Simulation summary

According to HSE06, the As–vacancy pair (E center) (AsGe–VGe) in Ge (net magnetization 1 μB (q = -2), 0 μB (q = -3)) (remark: less sure for a partly filled level; such barriers missed their lab check, and real ones can be far lower) has a classical electron trapping barrier from configuration-coordinate potential energy curves, defect charge -2 before capture of 0.07 eV, a Marcus electron-capture barrier, q = -2 of 0.11 eV and a Marcus-theory energy barrier to hole capture, initial charge -3 of 1.40 eV.

At the r²SCAN level, the F-W pair (FO–WIn) in monoclinic InGaZnO4 (P2/m) (ordered cation sublattice, In site [6 O, avg. 2.19 Å] and O site [1 Ga + 3 In, avg. 2.15 Å], net moment 1 μB (charge +3) and 2 μB (charge +2)) (remark: the pair isn't bound at some charges; from an extrapolated curve; such barriers missed their lab check, and real ones can be far lower) shows a classical electron trapping barrier from configuration-coordinate potential energy curves, defect charge +3 before capture of 0.13 eV, a Marcus electron-capture barrier, q = +3 of 0.12 eV and a Marcus-theory energy barrier to hole capture, initial charge +2 of 0.12 eV.

According to r²SCAN, the Mg-F pair (Mg_Si–F_i) in 4H-SiC (Si_h site, net magnetic moment 1 μB when the charge is -2 and 0 μB when it is -3) (remark: one charge is never the lowest (negative U); the pair isn't bound at some charges; the carrier changes its orbital on the way; from an extrapolated curve; such barriers missed their lab check, and real ones can be far lower) has a height of the crossing point above the initial-state minimum in the configuration coordinate diagram, hole capture at q = -3 of 1.28 eV.

At the HSE06 level, a C-for-O substitution (CO) in rutile SnO2 (P42/mnm) (M_tot = 1 μ_B at q = +5, M_tot = 0 μ_B at q = +4, metastable state at q = +4) (remark: it has rearranged away from the named sites; one charge is never the lowest (negative U); the same atoms are lower as another defect; an unsure charge correction; such barriers missed their lab check, and real ones can be far lower) shows a height of the crossing point above the initial-state minimum in the configuration coordinate diagram, hole capture at q = +4 of 0.02 eV.

According to DD-r²SCAN, the P-O pair (P_Si–O_i) in β-Si3N4 (M_tot = 1 μ_B at q = -2, M_tot = 0 μ_B at q = -3, metastable state at q = -3) (remark: one charge is never the lowest (negative U); one vibration describes it poorly; such barriers missed their lab check, and real ones can be far lower) has a classical electron trapping barrier from configuration-coordinate potential energy curves, defect charge -2 before capture of 0.46 eV, a Marcus electron-capture barrier, q = -2 of 0.04 eV and a Marcus-theory energy barrier to hole capture, initial charge -3 of 1.28 eV.

According to r²SCAN, the Si-W pair (SiHf–WHf) in m-HfO2 (M_tot = 1 μ_B at q = -1, M_tot = 2 μ_B at q = -2, metastable state at q = -1) (remark: may be a broken-symmetry spin state; the carrier changes its orbital on the way; such barriers missed their lab check, and real ones can be far lower) has a classical electron trapping barrier from configuration-coordinate potential energy curves, defect charge -1 before capture of 0.13 eV and a Marcus electron-capture barrier, q = -1 of 0.08 eV.

At the DD-r²SCAN level, Ag on Ge's site in rutile GeO2 (P42/mnm) (net spin 1 μB at charge 0 and 2 μB at charge -1) (remark: such barriers missed their lab check, and real ones can be far lower) shows a classical electron trapping barrier from configuration-coordinate potential energy curves, defect charge 0 before capture of 1.02 eV, a Marcus electron-capture barrier, q = 0 of 1.31 eV and a Marcus-theory energy barrier to hole capture, initial charge -1 of 0.18 eV.

At the r²SCAN level, a Cu-for-Al substitution (CuAl) in rhombohedral LaAlO3 (net magnetization 1 μB (q = +1), 2 μB (q = 0)) (remark: from an extrapolated curve; such barriers missed their lab check, and real ones can be far lower) shows a height of the crossing point above the initial-state minimum in the configuration coordinate diagram, hole capture at q = 0 of 0.11 eV and a Marcus-theory energy barrier to hole capture, initial charge 0 of 0.12 eV.

According to HISS, a S-for-O substitution (SO) in β-Ga2O3 (O site with 3 Ga ligands, mean bond length 1.91 Å, net spin moment 0 μB when the charge is +4 and 1 μB when it is +3, metastable geometry at charge +4) (remark: it has rearranged away from the named sites; the same atoms are lower as another defect; a lower electronic state was found; one charge is never the lowest (negative U); one vibration describes it poorly; from an extrapolated curve; such barriers missed their lab check, and real ones can be far lower) has a classical electron trapping barrier from configuration-coordinate potential energy curves, defect charge +4 before capture of 0.00 eV and a Marcus electron-capture barrier, q = +4 of 0.01 eV.

At the r²SCAN level, an Au-for-Ga substitution (AuGa) in CuAu-I ordered InGaAs2 (net magnetization 0 μB (q = 0), 1 μB (q = -1)) (remark: the spin is unsure; from an extrapolated curve; such barriers missed their lab check, and real ones can be far lower) shows a height of the crossing point above the initial-state minimum in the configuration coordinate diagram, hole capture at q = -1 of 0.12 eV.

At the HSE06 level, an Al-for-Zr substitution (AlZr) in HfZrO4 (Pc) (net magnetization 1 μB (q = 0), 0 μB (q = -1)) (remark: the same atoms are lower as another defect; the host also self-traps holes; from an extrapolated curve; such barriers missed their lab check, and real ones can be far lower) shows a height of the crossing point above the initial-state minimum in the configuration coordinate diagram, hole capture at q = -1 of 0.02 eV and a Marcus-theory energy barrier to hole capture, initial charge -1 of 0.02 eV.

According to r²SCAN, a C-for-O substitution (CO) in ZnO (M_tot = 1 μ_B at q = +3, M_tot = 0 μ_B at q = +2, metastable state at q = +3) (remark: one charge is never the lowest (negative U); from an extrapolated curve; such barriers missed their lab check, and real ones can be far lower) has a classical electron trapping barrier from configuration-coordinate potential energy curves, defect charge +3 before capture of 0.04 eV.

At the HSE06 level, the Zn-Cr pair (Zn_Si–Cr_i) in Si (net magnetization 4 μB (q = 0), 5 μB (q = -1)) (remark: the carrier changes its orbital on the way; such barriers missed their lab check, and real ones can be far lower) shows a classical electron trapping barrier from configuration-coordinate potential energy curves, defect charge 0 before capture of 0.09 eV, a Marcus electron-capture barrier, q = 0 of 0.08 eV and a Marcus-theory energy barrier to hole capture, initial charge -1 of 1.79 eV.

At the HISS level, a Zn-for-Zr substitution (ZnZr) in monoclinic ZrO2 (P21/c) (net magnetization 1 μB (q = -1), 0 μB (q = -2)) (remark: one charge is never the lowest (negative U); the host also self-traps holes; from an extrapolated curve; such barriers missed their lab check, and real ones can be far lower) shows a height of the crossing point above the initial-state minimum in the configuration coordinate diagram, hole capture at q = -2 of 0.02 eV.

At the r²SCAN level, substitutional Sc (ScC) in diamond (C) (net magnetization 1 μB (q = 0), 0 μB (q = -1)) (remark: the carrier changes its orbital on the way; from an extrapolated curve; such barriers missed their lab check, and real ones can be far lower) shows a height of the crossing point above the initial-state minimum in the configuration coordinate diagram, hole capture at q = -1 of 1.62 eV.

According to HISS, C on Si's site next to interstitial H in zinc-blende SiGe (F-43m) (an ordered alloy, net spin 0 μB at charge +1 and 1 μB at charge 0) (remark: the same atoms are lower as another defect; such barriers missed their lab check, and real ones can be far lower) has a height of the crossing point above the initial-state minimum in the configuration coordinate diagram, hole capture at q = 0 of 0.02 eV and a Marcus-theory energy barrier to hole capture, initial charge 0 of 0.04 eV.

At the HISS level, interstitial O in hexagonal La2O3 (P-3m1) (net spin 1 μB at charge -1 and 0 μB at charge -2) (remark: one charge is never the lowest (negative U); the carrier changes its orbital on the way; the host also self-traps holes; from an extrapolated curve; such barriers missed their lab check, and real ones can be far lower) shows a height of the crossing point above the initial-state minimum in the configuration coordinate diagram, hole capture at q = -2 of 0.13 eV.

According to r²SCAN, a Mg-for-Ti substitution (MgTi) in anatase TiO2 (I41/amd) (net magnetization 1 μB (q = +1), 0 μB (q = 0)) (remark: the same atoms are lower as another defect; such barriers missed their lab check, and real ones can be far lower) has a classical electron trapping barrier from configuration-coordinate potential energy curves, defect charge +1 before capture of 0.26 eV.

According to r²SCAN, a Cu-for-Al substitution (CuAl) in α-Al2O3 (R-3c) (net magnetization 2 μB (q = 0), 1 μB (q = -1)) (remark: such barriers missed their lab check, and real ones can be far lower) has a height of the crossing point above the initial-state minimum in the configuration coordinate diagram, hole capture at q = -1 of 0.53 eV and a Marcus-theory energy barrier to hole capture, initial charge -1 of 0.40 eV.

According to HSE06, Ag on In's site in zinc-blende InP (F-43m) (net spin 1 μB at charge -1 and 0 μB at charge -2) (remark: from an extrapolated curve; such barriers missed their lab check, and real ones can be far lower) has a height of the crossing point above the initial-state minimum in the configuration coordinate diagram, hole capture at q = -2 of 0.64 eV.

At the DD-r²SCAN level, vanadium (V, which isn't a vacancy) on Hf's site in HfSiO4 (I41/amd) (net spin 1 μB at charge 0 and 2 μB at charge -1) (remark: the carrier changes its orbital on the way; from an extrapolated curve; such barriers missed their lab check, and real ones can be far lower) shows a height of the crossing point above the initial-state minimum in the configuration coordinate diagram, hole capture at q = -1 of 0.86 eV.

According to HISS, Cu on B's site in BN (F-43m) (net spin 1 μB at charge -1 and 0 μB at charge -2) (remark: such barriers missed their lab check, and real ones can be far lower) has a classical electron trapping barrier from configuration-coordinate potential energy curves, defect charge -1 before capture of 2.11 eV and a Marcus electron-capture barrier, q = -1 of 2.08 eV.

At the HISS level, Zn on Y's site in cubic Y2O3 (Ia-3) (on the Y site with 6 O neighbours at a mean 2.28 Å, net spin 3 μB at charge +2 and 2 μB at charge +1, in a metastable form at charge +2) (remark: the same atoms are lower as another defect; the carrier changes its orbital on the way; the host also self-traps holes; such barriers missed their lab check, and real ones can be far lower) shows a height of the crossing point above the initial-state minimum in the configuration coordinate diagram, hole capture at q = +1 of 0.15 eV and a Marcus-theory energy barrier to hole capture, initial charge +1 of 0.13 eV.

At the DD-r²SCAN level, Ir on In's site in bixbyite In2O3 (Ia-3) (on the In site with 6 O neighbours at a mean 2.18 Å, net spin 1 μB at charge +1 and 0 μB at charge 0) (remark: the carrier changes its orbital on the way; the host also self-traps holes; from an extrapolated curve; such barriers missed their lab check, and real ones can be far lower) shows a height of the crossing point above the initial-state minimum in the configuration coordinate diagram, hole capture at q = 0 of 1.14 eV.